{"formula": "Fm-3m PtIn2(111) on Fm-3m K2SnCl6(111)", "xc": "r2SCAN+rVV10", "remark": "this method failed a lab check: work of separation", "work of separation per unit area [J m⁻²]": 0.401}
{"formula": "vacancy-ordered double perovskite Cs₂ZrCl₆(100) on top of orthorhombic antiperovskite Ba₃GeO(010)", "xc": "r2SCAN+rVV10", "work of separation per unit area [J m⁻²]": 0.620, "shortest nearest-neighbour distance across the interface [Å]": 2.80, "interfacial dipole energy [eV]": 0.244}
{"formula": "hexagonal Tc(101̄0) on top of cubic TiC(100)", "xc": "r2SCAN+rVV10", "work of separation per unit area [J m⁻²]": 3.69, "shortest nearest-neighbour distance across the interface [Å]": 2.13, "Φ(Tc) − Φ(TiC) [eV]": -0.0206}
{"formula": "tetragonal Ti₅Se₄(100) on top of rhombohedral BaTiO₃(112̄0)", "xc": "r2SCAN+rVV10", "remark": "this method failed a lab check: work of separation", "work of separation per unit area [J m⁻²]": 0.601}